Computed values

Calculations on cubic perovskite SrLiH$_{3}$ with GGA-PBE yield a calculated density of 2.95 g/cm^3, a decomposition energy (negative if stable) of -22 meV per atom and an atomisation energy per atom of 2.52 eV atom⁻¹. Experiment gives it a density of 2.877 g/cm³ (perovskite, X-ray powder diffraction).

With r2SCAN+U, we obtain for BeCoO2 [P41212] a calculated density of 4.44 g/cm^3 and a decomposition energy (negative if stable) of 62 meV per atom.

With r2SCAN+U, we obtain for cubic CrAgCs$_{2}$Br$_{6}$ [Fm$\bar{3}$m] a calculated density of 4.79 g/cm^3 and a decomposition energy (negative if stable) of 11 meV per atom.

Calculations on rhombohedral Na$_{2}$CoC$_{2}$O$_{6}$ [R$\bar{3}$] with r2SCAN+U yield a calculated density of 3.26 g/cm^3 and a decomposition energy (negative if stable) of 2 meV per atom.

Calculations on tetragonal ZnBeCu$_{2}$ [P4/mmm] with r2SCAN meta-GGA yield a calculated density of 7.61 g/cm^3, a decomposition energy (negative if stable) of 8 meV per atom, an atomisation energy per atom of 3.37 eV atom⁻¹ and an electronic density of states at the Fermi level N(E$_{F}$) of 0.23 per eV per atom.

Calculations on CrO2 [I-42d] with r2SCAN+U yield a calculated density of 2.78 g/cm^3 and an electronic density of states at the Fermi level N(E$_{F}$) of 0.06 per eV per atom. Experiment gives CrO2 (P42/mnm) a density of 4.9 g/cm³.

Calculations on tetragonal MnLa$_{2}$BaS$_{5}$ [I4/mcm] with r2SCAN meta-GGA yield a calculated density of 4.71 g/cm^3, a decomposition energy (negative if stable) of -16 meV per atom and an atomisation energy per atom of 5.32 eV atom⁻¹.

Calculations on tetragonal MnBeSiO$_{4}$ [I$\bar{4}$] with r2SCAN+U yield a calculated density of 3.46 g/cm^3 and a decomposition energy (negative if stable) of 11 meV per atom.

With r2SCAN meta-GGA, we obtain for Ca2Ag6Zn11 [R-3m] a calculated density of 7.44 g/cm^3, an atomisation energy per atom of 2.16 eV atom⁻¹ and an electronic density of states at the Fermi level N(E$_{F}$) of 0.33 per eV per atom.

Calculations on cubic AlZn$_{3}$Pt [P2$_{1}$3] with r2SCAN+rVV10 yield a calculated density of 9.62 g/cm^3, a decomposition energy (negative if stable) of 71 meV per atom, an atomisation energy per atom of 3.39 eV atom⁻¹ and an electronic density of states at the Fermi level N(E$_{F}$) of 0.17 per eV per atom.

With GGA-PBE, we obtain for rhombohedral AlCrB$_{2}$O$_{6}$ [R$\bar{3}$] a calculated density of 3.84 g/cm^3, a decomposition energy (negative if stable) of 25 meV per atom and an atomisation energy per atom of 6.30 eV atom⁻¹.

With GGA-PBE, we obtain for B2 MgCe a calculated density of 4.76 g/cm^3, a decomposition energy (negative if stable) of 88 meV per atom, an atomisation energy per atom of 2.87 eV atom⁻¹ and an electronic density of states at the Fermi level N(E$_{F}$) of 1.76 per eV per atom.

Calculations on tetragonal Zn$_{6}$Pt$_{2}$Pd$_{4}$Sr$_{3}$ [I4/mmm] with r2SCAN+rVV10 yield a calculated density of 8.51 g/cm^3, a decomposition energy (negative if stable) of 22 meV per atom, an atomisation energy per atom of 3.70 eV atom⁻¹ and an electronic density of states at the Fermi level N(E$_{F}$) of 0.30 per eV per atom.

Calculations on Ba2LaGaS5 [Ima2] with r2SCAN+rVV10 yield a calculated density of 4.67 g/cm^3, a decomposition energy (negative if stable) of -8 meV per atom and an atomisation energy per atom of 5.11 eV atom⁻¹.

Calculations on orthorhombic AuGdBaTe$_{3}$ [Cmcm] with GGA-PBE yield a calculated density of 7.35 g/cm^3, a decomposition energy (negative if stable) of -45 meV per atom and an atomisation energy per atom of 3.91 eV atom⁻¹.

Calculations on triclinic CrMnB$_{2}$O$_{5}$ [P$\bar{1}$] with r2SCAN+U+rVV10 yield a calculated density of 3.67 g/cm^3 and a decomposition energy (negative if stable) of 61 meV per atom.

With r2SCAN meta-GGA, we obtain for tetragonal PtCuO$_{2}$ [I4$_{1}$22] a calculated density of 10.22 g/cm^3, a decomposition energy (negative if stable) of -31 meV per atom and an atomisation energy per atom of 4.48 eV atom⁻¹.

With r2SCAN meta-GGA, we obtain for Rb2CuFeS4 [Fddd] a calculated density of 3.35 g/cm^3, a decomposition energy (negative if stable) of 83 meV per atom, an atomisation energy per atom of 3.56 eV atom⁻¹ and an electronic density of states at the Fermi level N(E$_{F}$) of 0.33 per eV per atom.

With GGA-PBEsol, we obtain for half-Heusler SnInLi a calculated density of 5.35 g/cm^3 and an electronic density of states at the Fermi level N(E$_{F}$) of 0.05 per eV per atom.

Calculations on Li11BiO8 [C2/m] with r2SCAN meta-GGA yield a calculated density of 3.81 g/cm^3, a decomposition energy (negative if stable) of 11 meV per atom and an atomisation energy per atom of 3.98 eV atom⁻¹.

Calculations on Cs2RbAgF4 [I4/mmm] with r2SCAN meta-GGA yield a calculated density of 4.80 g/cm^3, a decomposition energy (negative if stable) of 82 meV per atom and an atomisation energy per atom of 3.43 eV atom⁻¹.

With r2SCAN meta-GGA, we obtain for orthorhombic AlLiSi$_{2}$O$_{6}$ [Fmm2] a calculated density of 1.89 g/cm^3, a decomposition energy (negative if stable) of 58 meV per atom and an atomisation energy per atom of 6.13 eV atom⁻¹. When AlLiSi2O6 (spodumene, C2/c) is measured, the density is 3.188 g/cm³ (298 K, X-ray).

With r2SCAN+U, we obtain for trigonal Fe$_{3}$TlO$_{6}$ [P312] a calculated density of 5.26 g/cm^3 and a decomposition energy (negative if stable) of 243 meV per atom.

With GGA-PBE, we obtain for monoclinic ZrCs$_{2}$Te$_{3}$ [C2/m] (NSP calculation) a calculated density of 3.96 g/cm^3 and an atomisation energy per atom of 3.51 eV atom⁻¹.